Q: What does DFT (PBEsol) give for the (11-20) facet of SnSi5 (tin silicide) [P3m1] (6.0-Å-thick slab passivated with hydrogen)?
A: The valence band maximum below the vacuum level is 4.8 eV.

Task: estimate the r2SCAN meta-GGA result for a 2D slab of Mo3Se2STe3 (remark: doubtful).
Answer: valence band maximum below the vacuum level 4.8 eV

Q: What does PBE+D3 give for the (010) surface of SnGe2N4 [P21/m] (6.4 Å film)?
A: The valence band maximum below the vacuum level is 6.1 eV.

Q: What does HSE06@PBE give for neutral Bi on the Sb site in a sheet of BiSbTe3 (cell size N_atoms = 20)?
A: The valence band maximum below the vacuum level is 5.5 eV.

Task: estimate the r2SCAN+D3(BJ)-ATM result for a 2D slab of WSSe [Pm] (1-layer slab) (remark: doubtful).
Answer: valence band maximum below the vacuum level 5.3 eV

Task: estimate the r2SCAN+D3(BJ) result for a Sn2Si3CGe4(010) slab [Cm] (film thickness 3.9 Å).
Answer: valence band maximum below the vacuum level 5.1 eV

Task: estimate the DFT (PBEsol) result for the (010) facet of RbYCdAs2 (rubidium yttrium cadmium arsenide) [Cmc21] (film thickness 22.5 Å).
Answer: valence band maximum below the vacuum level 3.5 eV

Q: What does PBEsol+D3 give for a wurtzite HgTe(10-10) slab (film thickness 4.0 Å)?
A: The valence band maximum below the vacuum level is 5.0 eV.
In experiments on HgTe (F-43m), the ionisation energy is 5.5 eV (photoelectric threshold).